Simulation summary

| compound | space group | case | theory | remark | result |
|---|---|---|---|---|---|
| monoclinic O2Zr | #14 | Rh substitutional on Zr (RhZr), net spin moment: 1 μB for charge -2, 0 μB for charge -3 | DD-r2SCAN + one-dimensional multiphonon theory with HSE06 coupling | one charge is never the lowest (negative U); such values missed their lab check badly, and real capture can be far faster | electron trapping cross-section at 300 K, direct multiphonon mechanism, trap charge -2 before capture 1.7e-21 cm² |
| TaI3* → TaI2* + I* on the Al-terminated Al3Ta(110) surface | - | - | rev-vdW-DF2 | - | Ta-I bond length in the transition state (breaking bond) 3.83 Å; magnitude of the imaginary vibrational wavenumber at the saddle point, slab kept rigid 15 1/cm; Q_ads^TS (Bader, net) -1.39 e; zero-point energy correction to the forward activation energy -0.01 eV |
| perovskite SrHfO3 with 1 Ga for Hf and 1 F for O in 8 formula units | - | lowest arrangement found, stress-free, space group P1, pseudocubic axes a ≤ b ≤ c | PBEsol | the same calculation in r2SCAN+rVV10 missed its lab check | soft-mode frequency along the a axis 240 1/cm; frequency of the soft mode polarized along b 243 1/cm; polar soft-mode frequency ω_SM along c 184 1/cm; fractional soft-mode contribution to ε_ion along a 0.10; fractional soft-mode contribution to ε_ion along b 0.15; fraction of the c-axis ionic permittivity due to the soft mode 0.18 |
| amorphous Ga-Zn-O with Ga:Zn = 1:2 | - | O atom (bonded to 2 Ga and 2 Zn; 3.01 Å from the defect) at an O vacancy holding two H (charge +2; as one H on metal and a hydroxyl; the missing O was bonded to 2 Ga and 1 Zn; nearest metals Ga at 1.8 Å, Ga at 1.9 Å, Zn at 2.3 Å, Zn at 2.7 Å and Zn at 3.6 Å) | LAK on r2SCAN geometries | such values missed their lab check; a learned potential made the glass | ¹⁷O quadrupolar coupling constant C_Q 2.62 MHz |
| AlN | #186 | ordered substitutional alloy with Cd occupying 1/8 of the Al sites, wurtzite, charge-neutral Al7CdN8 supercell, space group P3m1, (10-10)[-12-10] shear, other stress components relaxed | r2SCAN | - | shear stress (true) at 1.4% applied shear strain 1.11 GPa; shear stress (true) at 3.5% applied shear strain 2.91 GPa; shear stress (true) at 7% applied shear strain 6.08 GPa; shear stress (true) at 10.5% applied shear strain 9.19 GPa; shear stress (true) at 14% applied shear strain 12.0 GPa; shear stress (true) at 17.5% applied shear strain 14.2 GPa |
| 6-atom Al cluster on θ-TaN(0001) with a full layer of NH in the sites of the next N | - | adsorption only, no surface reaction | r2SCAN+rVV10 | this method missed its lab check; a lower flat form between the capping groups may have been missed; the program warned about an electronic state; the slab's magnetism may be an artefact; the flat form may be barely stable, or a saddle; an idealized termination | energy of the heaped or upright form less the flat-lying form -7.27 eV |
| amorphous HfO2 surface with an OH density of 6.7 nm⁻² | - | tricarbonyl(trimethylenemethane)ruthenium adsorbed on a full inhibitor layer of butylphosphonic acid (bound by BuPO3H2 + OH* → PC4H10O3* + H2O; 3.3 per nm²), surface cell area 1.19 nm², p = 10 Pa | transition-state theory on optB88-vdW//r2SCAN+rVV10 | not checked against measurements; one patch of a glass that a learned potential made; with estimated vibrations | log10 θ_eq of the intact molecule at 250 °C, neglecting reactions -7.1 |
| (111) facet of BaF2 | - | reaction Ba* + 2 F* + Hacac(g) → Ba vacancy + BaF(acac)(g) + HF(g) at a top Ba atom (originally bonded to 7 F), A = 1.48 nm² per surface cell | r2SCAN+rVV10 | this method missed its lab check on which materials etch | overall ΔE per removed atom 5.72 eV |
| gas-phase decomposition of the In(SH)2⁻ anion to SH⁻ and neutral In(SH) | - | - | ωB97M-V//ωB97X-D3(BJ) | not checked against measurements | energy change on dissociation at 0 K 1.77 eV |
| organosilicate glass (SiCOH) with two methyl groups to three Si (modelled as Si27C18O45H54) | - | one H2 molecule, at one cell's lowest site, centred 2.75 Å from the nearest atom of the undisturbed glass, closest contact H to H 2.59 Å | r2SCAN+rVV10 | not checked against measurements; the glass is a bond-switching model | binding energy of the dissolved species in the host (free gas as zero, negative if bound) -0.08 eV; E_sol(with ZPE) − E_sol(without ZPE) 0.05 eV |
| Cl-terminated Si(001)-2×1 (except at the reaction site) | - | reaction H2O(g) → OH* + H* (dissociative adsorption) at the two atoms of one dimer (bare Si and bare Si), lateral cell size 2.36 nm² | HSE06-D3(BJ)//r2SCAN+rVV10 with a CCSD(T) cluster correction | r2SCAN+rVV10 missed its lab check on barriers | ΔE‡ relative to the adsorbed reactants 0.59 eV; ΔE_TS (vs. separated reactants) -0.53 eV; reverse activation energy 2.32 eV |
| reaction 1/2 [RhCl(PF3)2]2(g) + 1/2 HCOOH(g) → Rh(s) + 2 PF3(g) + 1/2 CO2(g) + HCl(g) | - | - | ωB97M(2) with measured sublimation enthalpies | the same calculation in ωB97M-V missed its lab check | reaction enthalpy ΔH at T = 298 K 1.01 eV |